First-principles data

Crystal & Symmetry & Case & Method & Remark & Result \\
\hline
LaZnSi & Pmmm, no. 47 & - & DFT (r2SCAN) & - & density of states within about 0.2 eV of the Fermi energy 0.588 states/eV per atom; free-carrier plasma energy averaged over all directions 3.187 eV; ρ × λ (directional average) 18.58 10⁻¹⁶ Ω m² \\
AlTaPt₂ & Pmm2, no. 25 & using the MgTaPt₂ cell parameters & HISS+SOC & - & density of states within about 0.2 eV of the Fermi energy 0.290 states/eV per atom; mean magnitude of the group velocity on the Fermi surface 6.797 10⁵ m/s \\
TiZr3Mo2C3 & P3m1 & - & DFT (PBEsol) & - & density of states within about 0.2 eV of the Fermi energy 1.006 states/eV per atom \\
ZrPtPdZn & Imm2 & - & hybrid DFT (HSE06) & - & density of states within about 0.2 eV of the Fermi energy 0.475 states/eV per atom; mean magnitude of the group velocity on the Fermi surface 6.178 10⁵ m/s \\
Y₂C & P6₃/mmc, no. 194 & - & AM05 & - & density of states within about 0.2 eV of the Fermi energy 1.016 states/eV per atom \\
ZnSn4SeTe4 & I4mm & - & HISS & - & density of states within about 0.2 eV of the Fermi energy 0.036 states/eV per atom \\
SrPdZn₃ & I4mm, no. 107 & - & hybrid DFT (HSE06) & - & density of states within about 0.2 eV of the Fermi energy 0.368 states/eV per atom \\
Sr₂ScWS₃O₃ & Cm, no. 8 & - & OFR2 & doubtful: a missing or small moment may come from starting with too little spin, or none & density of states within about 0.2 eV of the Fermi energy 0.256 states/eV per atom \\
MgAuPdZn & F4̄3m, no. 216 & - & DFT (LDA) & - & density of states within about 0.2 eV of the Fermi energy 0.319 states/eV per atom; mean magnitude of the group velocity on the Fermi surface 10.96 10⁵ m/s \\
HfPt₅Al & P4/mmm, no. 123 & - & DFT (PBEsol) & - & density of states within about 0.2 eV of the Fermi energy 0.340 states/eV per atom; Hill shear modulus 98.99 GPa; Hill-averaged Young's modulus 258.1 GPa; elastic constant C11 333.7 GPa; elastic constant C12 177.2 GPa; elastic constant C13 164.2 GPa \\
TaRhNiAu & I4̄m2, no. 119 & - & hybrid DFT (HSE06) & - & density of states within about 0.2 eV of the Fermi energy 0.297 states/eV per atom; mean magnitude of the group velocity on the Fermi surface 6.493 10⁵ m/s \\
Si₃CSn₂ & Imm2, no. 44 & (100)-plane biaxial strain: +1.5%, cell clamped out of plane & hybrid DFT (HSE06) & - & density of states within about 0.2 eV of the Fermi energy 0.073 states/eV per atom; E(ε) − E(0) 6.375 meV per atom; avg. in-plane stress (+ = tension) 3.184 GPa \\
Ta2RuN & P-6m2 & - & HSEsol & - & density of states within about 0.2 eV of the Fermi energy 0.728 states/eV per atom; mean magnitude of the group velocity on the Fermi surface 3.339 10⁵ m/s \\
Ta₄N₃ & I4/mmm, no. 139 & +2.4% [001] uniaxial strain & DFT (r2SCAN) & - & density of states within about 0.2 eV of the Fermi energy 0.269 states/eV per atom; E(ε) − E(0) 10.80 meV per atom; uniaxial tensile stress (negative in compression) 11.68 GPa \\
CdSn₃ & I4/mmm, no. 139 & using the InSn₃ cell parameters & WC & doubtful & density of states within about 0.2 eV of the Fermi energy 0.523 states/eV per atom; mean magnitude of the group velocity on the Fermi surface 9.884 10⁵ m/s \\
Ta₂Se & P4/nmm, no. 129 & - & vdW-DF & - & density of states within about 0.2 eV of the Fermi energy 0.712 states/eV per atom \\